According to HSE06 on r2SCAN geometries, the nearest metal to an H on metal at an O vacancy holding two H (charge 0) in amorphous indium gallium oxide with an atomic In:Ga ratio of 3:1 (remark: such values missed their lab check, which had only other elements; a learned potential made the glass) has a size of the quadrupole coupling C_Q of ¹¹⁵In (mean over 7 sites where that is In) of 190 MHz, a size of the quadrupole coupling C_Q of ¹¹⁵In (lowest of 7 sites where that is In) of 80 MHz, a size of the quadrupole coupling C_Q of ¹¹⁵In (highest of 7 sites where that is In) of 249 MHz and a scatter (1σ) of the size of the quadrupole coupling C_Q of ¹¹⁵In (over 7 sites where that is In) of 59 MHz.
According to HSE06//r2SCAN+rVV10, the removal of one surface atom as In(g) on initially bare InP(110), after adsorbing 2.7 N per nm² (1.47 nm² cell) (remark: not checked against measurements; a rebuilt layer, which a real surface needn't reach; an upper bound) has a removal energy (at the easiest site found, with any ligands taken from the surface) of 3.68 eV.
At the DFT-PBEsol level, diffusion of the pair of substitutional S and a vacancy on Si sites along the coincidence interface of tetragonal MoSi2(110) with Ta-terminated WC-type TaN(0001) (commensurate 4:9 interface supercell, rotated 0.1°, TaN strained 2.8%/2.5%) (remark: the same calculation in r2SCAN missed its lab check; an idealized interface) shows a segregation energy from the same defect in bulk MoSi2 (negative if bound) of -1.93 eV.
At the TASK on r2SCAN+rVV10 geometries level, a shorted Hf0.5Zr0.5O2 FeCAP (Pca21 phase, (001) orientation) with RuAl(110) on both sides (8 cation planes thick, ordered alloy, CsCl-type RuAl strained to fit the film, abrupt single-domain model, polarization counted from cubic fluorite, with 1/2 O removed and 1/2 F added for each outermost cation at its top interface, at the top electrode) (remark: the same calculation in r2SCAN+rVV10 missed its lab check; includes any change in the interface's bonding) shows a change in the electron barrier on polarization switching (pointing away from the electrode minus toward it) of -0.81 eV.
According to r2SCAN ΔSCF on r2SCAN+rVV10 geometries, an F atom (bonded to 2 Cu of the surface) of reacted NF3 (split into NO (with O from the slab, with no bond to the surface) and 3 × F (on Cu)) on bare Cu2O(111) (coverage 0.81 per nm²) (remark: its lab check passed, but had no case like this; another termination may be more stable; the surface is metastable, as it has a lower form; includes a rearrangement of the slab; other products may be lower; less sure, as electrons probably drifted into a level that the hole pulls down) has a core-level F 1s binding energy (from the vacuum level of the adsorbate-free surface, calibrated to one measured line) of 687.63 eV.
According to DFT-r2SCAN, a Ga atom (bonded to 4 O; 3.90 Å from the defect) at an O vacancy with one H 3.7 Å away (charge -1; as H on metal; the missing O was bonded to 1 In and 2 Zn; the metals nearest to the vacant site are In at 1.7 Å, Zn at 1.8 Å, Zn at 1.9 Å, Zn at 2.5 Å and Zn at 3.2 Å) in amorphous InGaZnO4 of low density (5.24 g/cm³) (remark: such values missed their lab check; a learned potential made the glass; metals trap two of the electrons, and in HSE06 such forms are almost never as stable as charge +1; the sign means little, as η is near 1) has a quadrupole coupling C_Q of ⁷¹Ga of 15.2 MHz and a field-gradient asymmetry η of 0.92.
According to PBEsol at r2SCAN's lattice, Be on In's site in bixbyite In2O3 (space group Ia-3) (charge -1, C1 symmetry, local vibrational mode: the 3rd highest of 3 found about its light atoms, mostly of atoms other than the defect's Be, in a phonon gap) (remark: its lab check passed, but had no case like this) has a harmonic wavenumber of 266 cm-1.
At the r2SCAN+rVV10 level, the band of the rock of CH3 bonded to Si (mixed with the antisymmetric Si-C stretch of CH3 bonded to Si; the 3rd highest in wavenumber of 3 such; 2 modes per cell) at the reacting site before the step O-SiMe3* + Si2Cl6 → O-Si(SiCl3)Cl2* + SiMe3Cl (earlier: SiMe3(NMe2) binds at O-H and loses NMe2 as HNMe2; SiCl3 = trichlorosilyl) on α-cristobalite SiO2(101) with 4.9 single silanols per nm² (1.6 nm² cell) (remark: not checked against measurements; less sure, as it couples to atoms that were held) shows an infrared intensity (per cell, field normal to the surface) of 0.1 km/mol.
At the DFT-HSE06 level, hafnium-site manganese in zircon-type hafnium silicate (total magnetization (μB): 4 for q = -1, 5 for q = -2) shows a mass-weighted displacement ΔQ between the charge states (-1/-2) of 2.89 amu^½ Å and a largest displacement of an atom between the charge states (-1/-2) of 0.19 Å.
At the DFT-r2SCAN level, an O atom (bonded to 4 In; 2.91 Å from the defect) at an O vacancy with one H 3.7 Å away (charge -1; as H on metal; the missing O was bonded to 3 In; the metals nearest to the vacant site are In at 1.9 Å, In at 2.0 Å, In at 2.4 Å, In at 2.7 Å and Zn at 4.0 Å) in amorphous indium zinc oxide with an atomic In:Zn ratio of 5:1 (remark: such values missed their lab check; a learned potential made the glass; the structure isn't a minimum in HSE06; it may ionize in a larger cell; metals trap two of the electrons, and in HSE06 such forms are almost never as stable as charge +1; the sign means little, as η is near 1) shows a quadrupole coupling C_Q of ¹⁷O of 1.20 MHz and a field-gradient asymmetry η of 0.95.
According to DFT-HSE06, oxygen-site fluorine neighboring zirconium-site lanthanum in zircon (ZrSiO4) (charge -1, spin 1/2, about Cs symmetry, nucleus: Zr with 7 O at 2.14 to 2.35 Å and 1 F at 2.38 Å, with the most spin) (remark: hardly checked against measurements for such a metal; this charge is never the stable one; the orbital term is left out, and may be large; the isotropic part lacks core polarization) has an axial ⁹¹Zr hyperfine coupling b (A∥ = a + 2b) of 27.4 MHz.
According to CCSD(T)//ωB97X-D3(BJ), the exchange reaction NbI5(g) + SiH(CH3)3(g) → NbHI4(g) + SiI(CH3)3(g) (remark: not checked against measurements) has a reaction enthalpy at 298 K of -13.9 kJ/mol.
At the DFT-HSE06 level, Te on O's site in α-Al2O3 (space group R-3c) (net spin 0 μB at charge 0 and 1 μB at charge -1) (remark: one charge is never the lowest (negative U); such values missed their lab check) shows a relaxation energy (charge 0, from the geometry of charge -1) of 2.62 eV.
At the LAK ΔSCF on r2SCAN geometries level, an Al atom (bonded to 4 O at 1.75 to 1.85 Å; 3.4 Å into the amorphous Al2O3 from the electrode's outer plane) in a stack of amorphous Al2O3 layer between (001)-oriented TaN electrodes (remark: atoms' shifts narrowly missed their lab check; one small model of the interface; the stack has a lower, rebuilt form; the oxide's binding energies are probably too high) shows a core-level Al 2p binding energy (from the Fermi level, calibrated to one measured line) of 76.49 eV.
At the rev-vdW-DF2 level, Mo((CH3)3CN)2(N(CH3)2)2 adsorbed on Mo(321) precovered with 7.8 O per nm² (in-plane cell area 1.67 nm²) (remark: the layer rearranges into a higher form than its reference, and a lower one may exist; it may split as it lands) shows a shortest bond from adsorbate Mo to surface Mo of 2.50 Å, a shortest bond from adsorbate N to surface Mo of 2.01 Å, a longest C-C bond length within the adsorbate of 1.54 Å, a longest Mo-N bond length within the adsorbate of 2.25 Å and a longest C-N bond length within the adsorbate of 1.52 Å.
According to PBEsol ΔSCF on r2SCAN+rVV10 geometries, an O atom (bonded to H and O, and to Hf of the surface; donating an H bond to F) of intact adsorbed H2O2 on F-terminated m-HfO2(-111) (18.3 F nm⁻²) (coverage = 0.76/nm2) (remark: not checked against measurements; the surface is metastable, as it has a lower form; a bond of the surface opens; less sure, as electrons probably drifted into a level that the hole pulls down) has a core-level O 1s binding-energy shift (relative to O bonded to H and O in gaseous H2O2) of 0.49 eV.
At the rev-vdW-DF2 level, the band of the skeletal bend at C bonded to O, two Ru and W (mixed with the W-C stretch of C bonded to O and W; the 2nd highest in wavenumber of 3 such; one mode per cell) at the reacting site after the step W(CO)6 → W(CO)5* + CO* on clean Ru(0001) (in-plane cell area of 1.0 nm²) (remark: such values missed their lab check in r2SCAN+rVV10; the product may have lower forms) shows a harmonic wavenumber of 381 cm-1.
According to r2SCAN+rVV10 on rescaled r2SCAN geometries, F trapped at a vacancy in Zr (space group P63/mmc) (vacancies in equilibrium, under 1 bar each of HF and H2, if no compound forms) (remark: not checked against measurements) has a log10 of the solubility in F atoms per host atom (100 °C) of -7.2, a log10 of the solubility in F atoms per host atom (400 °C) of -5.6 and a log10 of the solubility in F atoms per host atom (800 °C) of -4.8.
At the DFT-HSE06 level, an H interstitial defect near the SiO2–GaN(1-100) interface (3.3 Å deep in the amorphous SiO2 measured from interface #1, number of bonds: 1 to O for charge +1 e, 1 to Si for charge -1 e) (remark: one site in one model; shallow levels aren't counted; its depth differs with its charge) shows a stable charge with the Fermi level at the VBM of GaN of 1 e and a stable charge with the Fermi level at the CBM of GaN of -1 e.
At the DFT-r2SCAN level, an H atom (neighbours Ga at 1.57 Å (which has 4 O); nearest O at 2.52 and 2.59 Å) at interstitial H (charge -1; as H on metal; nearest metals Ga at 1.6 Å, Ga at 2.5 Å, Ga at 2.9 Å, Ga at 3.0 Å and Ga at 3.2 Å) in amorphous gallium zinc oxide with an atomic Ga:Zn ratio of 2:1 (remark: such values missed their lab check, which had only other elements; a learned potential made the glass; usually not the lowest form at this charge) shows a quadrupole coupling C_Q of ²H of 0.068 MHz and a field-gradient asymmetry η of 0.15.
According to optB88-vdW//rev-vdW-DF2, the dissociation of adsorbed H2 into 2 adsorbed H on Si-terminated tetragonal WSi2(112) precovered with N at 9.6 atoms/nm² (in-plane cell area 1.24 nm²) (remark: the same calculation in rev-vdW-DF2 missed its lab check on clean surfaces' barriers; the layer has a lower arrangement that the search missed; the surface itself rearranges; counts from the reactant's rearranged layer; the top may be too high, as its layer is in a higher form than the reactant's; may include a further rebuilding of the surface) has an energy of the transition state relative to the gas-phase reactant of 1.32 eV and an energy of the transition state less that on the clean surface, both relative to the gas of 0.68 eV.
According to PBEsol on r2SCAN geometries, an interstitial gallium atom in tetragonal dititanium nitride (space group #136) (remark: not checked against measurements) has a solution energy (against bulk Ga) of 3.74 eV.
At the r2SCAN with HSE06 band edges level, beryllium-site silver in alpha-beryllium oxide (remark: such peaks were too low in GaN; this method missed its lab check on levels) shows an emission peak if radiative (electron capture at charge 0) of 5.33 eV.
At the DFT-r2SCAN level, the antipolar Pbca phase of ZrO2 with 3.12% cation-site Y and 1.56% anion-site Cl substitution (relaxed lattice parameters and positions (zero stress), one Zr31YO63Cl SQS, no configurational averaging) (remark: not checked against measurements) shows a shortest edge of the pseudocubic cell of 5.073 Å, a middle edge of the pseudocubic cell of 5.121 Å and a longest edge of the pseudocubic cell of 5.291 Å.
According to DFT-HSE06, zinc at a substitutional site neighboring an interstitial cobalt atom in diamond cubic silicon (space group #227) (charge -1, spin 1, about C3v symmetry, nucleus: Si with 4 Si at 2.35 to 2.36 Å, 4.53 Å from the atom with the most spin, mean of 3 alike) (remark: the isotropic part lacks core polarization) has a principal ²⁹Si hyperfine value (smallest in size) of -3.63 MHz, a principal ²⁹Si hyperfine value (middle in size) of -3.75 MHz and a principal ²⁹Si hyperfine value (largest in size) of -4.91 MHz.
At the DFT-HSE06 level, Tc on Zr's site in monoclinic ZrO2 (space group P21/c) (net spin 1 μB at charge +2 and 2 μB at charge +1) (remark: such energies were too low in their lab check) shows a vertical emission energy if radiative (electron capture at charge +2) of 3.06 eV and a vertical photoionization energy (electron release from charge +1) of 5.03 eV.
At the HSE06+D3(BJ) level, an O vacancy near the interface of amorphous HfO2 on monolayer MoS2 (4.3 Å into the amorphous HfO2 from interface 2, at a site bonded to 4 Hf, Fermi level at the VBM of monolayer MoS2, against O2 molecules) (remark: one site in one model; not checked against measurements) shows a formation energy (charge +1) of 2.77 eV.
At the rev-vdW-DF2//r2SCAN+rVV10 level, the etch step CH3F(g) → CH3 (on 1 Ti) + F (on 1 Ti) (CH3F breaking its C-F bond) on (100)-oriented TiC with a clean surface (surface area of 1.21 nm² per cell) (remark: not checked against measurements) shows an adsorption energy before reaction (negative if bound) of -0.37 eV, a reaction energy (from the separated reactants to the product) of 0.45 eV and an energy of the same dissociation (from the separated reactants to its lowest product found, which may be bonded otherwise than in the equation) of -1.59 eV.
At the LAK on r2SCAN geometries level, an O atom (bonded to 3 In; 2.29 Å from the defect) at an O vacancy with one H 2.9 Å away (charge -1; as H on metal; the missing O was bonded to 3 In and 1 Zn; the metals nearest to the vacant site are In at 1.9 Å, In at 2.1 Å, Zn at 2.2 Å, In at 2.2 Å and In at 3.6 Å) in amorphous indium gallium zinc oxide with an atomic ratio of In:Ga:Zn = 4:1:1 (remark: such values missed their lab check; a learned potential made the glass; it may ionize in a larger cell; metals trap two of the electrons, and in HSE06 such forms are almost never as stable as charge +1) shows a quadrupole coupling C_Q of ¹⁷O of 3.37 MHz.
At the r2SCAN-D4//ωB97X-D3(BJ) level, the post-reactive complex in the gas-phase reaction of Pt(NH2)3F3 with NH3 to give Pt(NH2)4F2 and HF (spin singlet) (remark: not checked against measurements; spin-contaminated) shows an enthalpy at 298 K relative to the separated reactants of -52.7 kJ/mol.
According to TASK on r2SCAN+rVV10 geometries, a shorted capacitor of polar (Pca21) Hf0.5Zr0.5O2 (001) on Ti-ended TiN(111) and under Ta(110) (8 cation planes thick, ordered alloy, rock-salt TiN and bcc Ta strained to fit the film, abrupt single-domain model, polarization counted from cubic fluorite, polarized away from the top interface) (remark: the same calculation in HSE06 missed its lab check; the film became distorted at an interface) has an electron barrier (interface that the polarization points away from) of 1.26 eV, an electron barrier (interface that the polarization points toward) of 0.52 eV, a hole barrier (interface that the polarization points away from) of 4.04 eV and a hole barrier (interface that the polarization points toward) of 4.78 eV.
According to harmonic transition-state theory on rev-vdW-DF2, Ir(CH2CHCH2)3* + O* → Ir(CH2CHCH2)2(CH2CCH2)* + OH* over Ir(211) at an O precoverage of 7.7 per nm² (in-plane cell area 1.82 nm²) (remark: this method missed its lab check on clean surfaces' barriers; the surface itself rearranges; the layer rearranges into a higher form than its reference, and a lower one may exist; may be too fast, as any rise to the separated fragments isn't counted) has a log10 of the forward rate constant in s⁻¹ (200 °C, per site at unit coverages) of 3.7, a log10 of the forward rate constant in s⁻¹ (300 °C, per site at unit coverages) of 5.0 and a log10 of the forward rate constant in s⁻¹ (400 °C, per site at unit coverages) of 5.9.